Task: estimate the the RPA on formation and cohesion (on PBEsol's orbitals) result for dicalcium stannide in No. 189 (remark: from white Sn).
Answer: random-phase-approximation (RPA) formation energy -0.67 eV per atom

Task: estimate the PBE result for La2SiO4Se in P2/c.
Answer: atomic volume 16.6 Å^3/atom

Q: What does PBEsol+DMFT at 600 K, paramagnetic give for LiV3O6 in Pnnm (double counting: following, kelvin: 600) (remark: probably too wide)?
A: The theoretical paramagnetic-phase band gap from dynamical mean-field theory is 0.2 eV.

Task: estimate the r2SCAN+U result for CdNi2O3 in P21/m.
Answer: formation energy -1.20 eV per atom